Simulation summary

bare Pd(111), F atom (bonded to 2 Pd of the surface) of reacted ClF3 (split into Cl (on Pd) and 3 × F (on Pd)), coverage 0.95 per nm² | r2SCAN on r2SCAN+rVV10 geometries (remark: other products may be lower) | Bader charge of F (ground state) -0.61 e | Bader charge of F (with the core hole, counting its charge) -0.04 e | adsorbate's gain of Bader electrons with the core hole (which overstates the charge transfer) 0.47
amorphous phase of Hf2Si2O5N2, reaction Si-N + HBr → Si-Br + H-N of one molecule with one Si-N bond, one 1.78 Å Si-N bond singled out for a low TS, attacked Si center bearing 2 O and 2 N, outgoing N attached to 1 Si and 3 Hf with its other bonds 98°, 112° and 136° from the one that breaks | r2SCAN on r2SCAN+rVV10 geometries (remark: barely checked against measurements; a learned potential made the glass; other bonds change too; probably about 0.2 eV too low, to judge by coupled cluster on molecules; the search is unsure in glasses with a metal; the highest of 2 saddles; a higher saddle may lie on the way) | transition-state energy (relative to the free gas and the empty glass) 2.39 eV
1L-TiOI2 in the NbOI2-type phase, uniform switching path, fixed lattice constants | HSE06 on r2SCAN+rVV10 geometries (remark: not checked against measurements; not at this method's own saddle) | switching barrier 166.26 meV per 8-atom cell
reaction (CH3)2NNH2* → N(CH3)2* + NH2* on Ir(111) precovered with 3.1 acac per nm², 1.61 nm² cell, acac: acetylacetonate | RPBE//rev-vdW-DF2 (remark: the layer has a lower arrangement that the search missed; the layer rearranges into a higher form than its reference, and a lower one may exist; the search may have missed a lower arrangement of the layer; any barrier to entering the layer is left out) | energy of the transition state relative to the gas-phase reactant 2.39 eV
adsorbate-free Al(111), band of the bend of CH bonded to two C and Ru (mixed with the C-C stretch of CH bonded to two C and Ru; the highest in wavenumber of 6 such; 2 modes per cell) at the reacting site after the step RuCp2 → Ru(C5H5)* + C5H5*, computational cell 1.1 nm² in area | rev-vdW-DF2 (remark: such values missed their lab check in r2SCAN+rVV10; the product may have lower forms) | harmonic wavenumber (intensity-weighted mean) 1397 cm-1
HfH(NH2)CpCl2 adsorbed on Hf/N-terminated HfN(100) | r2SCAN+rVV10//rev-vdW-DF2 (remark: the same calculation in rev-vdW-DF2 missed its lab check) | formation energy (against Hf(s), CH4(g), HCl(g), NH3(g) and H2(g)) -3.31 eV
OSG (SiCOH) with one methyl group per Si atom (modeled as Si22C22O33H66), reaction Si-O + CH3OH → Si-OCH3 + H-O of one molecule with one Si-O bond, attack at the Si of one SiO3C1 unit, 1.63 Å bond taken as typical, leaving O shared by 2 Si with a bridging angle of 130° | r2SCAN on r2SCAN+rVV10 geometries (remark: barely checked against measurements; the glass is a bond-switching model; probably about 0.2 eV too low, to judge by coupled cluster on molecules) | transition-state energy (relative to the free gas and the empty glass) 1.74 eV | activation barrier (from the molecule's lowest state beside the bond) 1.91 eV
formation of [Ge(C2H2O3)(OH)4]²⁻ and 2 H2O from [Ge(OH)6]²⁻ and C2H4O3 in aqueous solution, ligand, in any protonation state: glycolate | ωB97M-V/SMD//B3LYP-D4 with 12 explicit outer waters (remark: not checked against measurements, and ωB97M-V/SMD's mean absolute error on binding constants is 2.5 log units) | log10 of the equilibrium constant at 25 °C 11.8 | standard Gibbs energy of reaction at 25 °C -67.6 kJ/mol
Q³ α-cristobalite SiO2(101) surface (4.9 SiOH nm⁻²), band of the umbrella of CH3 bonded to C (mixed with the bend of CH bonded to two C and O; 5 modes per cell) at the reacting site after the step O-SiMe3* + [AlMe2(OiPr)]2 → O-Al2Me3(OiPr)2* + SiMe4 (earlier: SiMe3(NMe2) binds at O-H and loses NMe2 as HNMe2), computational cell 1.6 nm² in area | r2SCAN+rVV10 (remark: such values missed their lab check in r2SCAN+rVV10; the product may have lower forms) | harmonic wavenumber of the band's lowest mode 1375 cm-1 | harmonic wavenumber of the band's highest mode 1405 cm-1
In2O3 (amorphous), hydroxyl's O at interstitial H (charge +1) | LAK with a full core hole on r2SCAN geometries (remark: such values missed their lab check; a learned potential made the glass; some sites aren't minima in HSE06; some sites include a lasting rearrangement of the glass) | shift of the onset of the O K-edge absorption (relative to the same atom without the defect, mean over 29 sites) 2.19 eV | shift of the onset of the O K-edge absorption (relative to the same atom without the defect, lowest of 29 sites) 1.52 eV | shift of the onset of the O K-edge absorption (relative to the same atom without the defect, highest of 29 sites) 2.64 eV | scatter (1σ) of the shift of the onset of the O K-edge absorption (over 29 sites) 0.28 eV | shift of the onset of the O K-edge absorption (relative to the same atom without the defect, mean over the 6 sites where it's bonded to 2 In) 2.06 eV | shift of the onset of the O K-edge absorption (relative to the same atom without the defect, mean over the 22 sites where it's bonded to 3 In) 2.22 eV
cubic Sc2O3 in Ia-3, N on O's site, net spin 1 μB at charge +4 and 2 μB at charge +3, in a metastable form at charge +3 | HSE06 (remark: it has rearranged away from the named sites; one charge is never the lowest (negative U)) | transition level above valence band (+4/+3) 3.37 eV | transition level below conduction band (+4/+3) 2.34 eV
the gas-phase ion-pair formation e⁻ + NbFCl4 → NbCl4⁺ + F⁻ + e⁻ | CCSD(T)//ωB97X-D3(BJ) (remark: not checked against measurements; some of this molecule's thresholds have a large triples correction) | thermochemical threshold energy at 0 K 8.95 eV